Mg1 O1 P4 Y4 [No. 215]; DFT-PBEsol; enthalpy of formation -1.5 eV per atom
ordered CdI₁.₅Cl₀.₅ [No. 166], under biaxial strain of +0.8% in the (0001) plane; PBE+D3(BJ); calculated energy gap 1.9 eV